First-principles data

Crystal & Space group & System & Method & Remark & Result \\
\hline
RbC$_{8}$ & Fddd & at 8 GPa & DFT-LDA & doubtful & density of states N(E) averaged over approximately E$_{F}$ ± 0.4 eV 0.171 states/eV per atom \\
Ge2SSe & - & sheet, +2% uniaxial strain along a shortest lattice vector & DFT-LDA & - & electron affinity χ 3.61 eV \\